Calculated properties

ordered PbZr$_{0.5}$Ti$_{0.5}$O$_4$ (space group P2/c, No. 13) | r²SCAN+rVV10 | V/N 12.3 Å^3/atom
Nb$_4$WSb$_4$O$_{19}$ (space group Cc, No. 9) | r²SCAN | E$_{form}$ -2.30 eV atom⁻¹
Sc6NaSiBr12 (space group No. 148) | r²SCAN | E$_{form}$ -1.76 eV atom⁻¹
RbAl6Si2F27 (space group P-6m2) | r²SCAN | magnetic moment 0.00 μB per atom
(001) NaSr$_{23}$MnW$_7$N$_{32}$ surface (space group Cm, No. 8), non-spin-polarized | r²SCAN | γ$_{surf}$ 0.72 J m⁻²
ordered Ba$_6$Zn$_6$Zr$_{0.5}$Ti$_{0.5}$S$_{14}$ (space group I4/m, No. 87) | HSEsol | computed E$_g$ (direct) 2.23 eV | computed SOC-corrected band gap 2.18 eV | mass density 4.53 g/cc | energy above the convex hull of competing phases 10 meV/atom
NiW$_4$S$_8$ (space group P6$_3$mc, No. 186) | r²SCANh | E$_{form}$ -0.79 eV atom⁻¹
SrLaPTe (space group P4/nmm, No. 129) | HSE06+D3 | magnetic moment 0.00 μB per atom
CsCo$_2$Al$_9$ (space group P6/mmm, No. 191) | r²SCAN | magnetic moment 0.00 μB per atom
Pb$_2$YTaO$_6$ (space group C2/c, No. 15) | r²SCAN | V/N 14.5 Å^3/atom
Pb2InTe2Br (space group Immm), (001) surface | r²SCAN+rVV10 | valence band maximum below the vacuum level 4.51 eV
NaBaH$_3$ (space group Pnma, No. 62) | r²SCAN | mass density 3.35 g/cc | energy above the convex hull of competing phases 23 meV/atom | cohesive energy (E$_{coh}$) 2.50 eV atom⁻¹
CsIr$_2$B$_2$ (space group I4/mmm, No. 139) | r²SCAN | magnetic moment 0.00 μB per atom
(011) Sr$_2$MgTeO$_6$ surface (space group C2/m, No. 12) | r²SCAN | γ$_{surf}$ 1.38 J m⁻²
Pb$_3$WN$_4$ (space group I$\bar{4}$3m, No. 217) | HSE06 | hole Fermi surface complexity factor (HSE06) 6.5 | smallest principal hole effective mass (HSE06) 0.89 m_e | maximum effective mass of holes over all directions with the HSE06 hybrid functional 0.89 m_e | smallest HSE06 direct gap between the top two valence bands near the band edge 0.38 eV | assured p-type complexity factor at the HSE06 level 6.5 | assured valence-band density of states effective mass at the HSE06 level 3.11 m_e
SrBi$_6$O$_4$(PO$_4$)$_4$ (space group P$\bar{1}$, No. 2) | r²SCAN | magnetic moment 0.00 μB per atom
ordered GeTe$_{0.5}$Se$_{0.5}$ (space group R$\bar{3}$m, No. 166) | r²SCAN+rVV10 | modulus of elasticity in shear 49 GPa | Young's modulus of elasticity 114 GPa
Sc$_2$Hf$_6$N$_9$ (space group P$\bar{3}$1m, No. 162) | r²SCAN | V/N 12.2 Å^3/atom
KBaAlMoO$_6$ (space group F$\bar{4}$3m, No. 216) | r²SCAN | computed band-gap energy 2.12 eV
Sc$_{13}$Ru$_7$IrPt$_6$Si (space group P1, No. 1) | r²SCAN | modulus of elasticity in shear 73 GPa | Young's modulus of elasticity 191 GPa
(001) Ga(OH)$_2$F surface (space group P2$_1$/c, No. 14) | r²SCAN+rVV10 | semilocal EA 2.43 eV | ionization potential (semilocal DFT) 7.25 eV
BiGeTe3 (space group R-3) | HSE06 with spin-orbit coupling | HSE06 direct–fundamental gap difference including SOC 0.00 eV | HSE06 energy gap without minus with spin-orbit interaction 0.68 eV
Sc$_3$AsS$_3$ (space group P4$_1$, No. 76) | HSE06 | computed band-gap energy 0.94 eV
AcSn3 (space group P63/mmc), (10-10) surface | r²SCAN | γ$_{surf}$ 0.57 J m⁻²
LaP$_3$N$_6$ (space group Pa$\bar{3}$, No. 205) | r²SCAN+U, at the ground state's structure | estimated E$_C$ − E_5d(Ce³⁺) 0.55 eV
LaLuSe$_3$ (space group P2$_1$/m, No. 11), start: r²SCAN | GW (G0W0 from r²SCAN) | computed band-gap energy 2.04 eV
(001) Ni$_3$CuZn$_4$ surface (space group P4/mmm, No. 123), non-spin-polarized | r²SCAN | γ$_{surf}$ 1.44 J m⁻²
Cu$_{12}$CdZn$_5$Ge$_5$PoSe$_{24}$ (space group C2, No. 5), temperature: 300 | Boltzmann equation in PET-MAD, on a structure that the potential relaxed and DFT didn't | isotropic average of the lattice thermal conductivity κ$_l$ at 300 K from MLP-based BTE calculations 1.74 W m⁻¹ K⁻¹ | maximum directional lattice thermal conductivity κ$_{lat}$ at T = 300 K (BTE with MLIP force constants) 1.87 W m⁻¹ K⁻¹ | smallest principal value of the MLIP-based BTE lattice thermal conductivity tensor at 300 K 1.59 W m⁻¹ K⁻¹ | ratio of maximum to minimum directional lattice thermal conductivity at 300 K from the Boltzmann transport equation with a machine learning interatomic potential 1.18 | isotropic average of κ$_l$ at 300 K in the absence of isotopic disorder (MLFF-based Boltzmann transport calculation) 1.75 W m⁻¹ K⁻¹ | mean relative phonon linewidth at 300 K (BTE, machine-learning potential) 3.02 %
Li$_2$PbZn$_3$O$_6$ (space group P31m, No. 157) | DD-RSH-CAM with spin-orbit coupling | computed band-gap energy 3.42 eV
Mg$_3$In$_6$SnTe$_6$I$_8$ (space group P3m1, No. 156) | r²SCAN+rVV10 | modulus of elasticity in shear 11 GPa | Young's modulus of elasticity 28 GPa
Y$_2$ScSi$_2$ (space group Pnma, No. 62) | r²SCAN | V/N 24.1 Å^3/atom
K2H(NH2) (space group Pnna) | HSE06 | V/N 17.0 Å^3/atom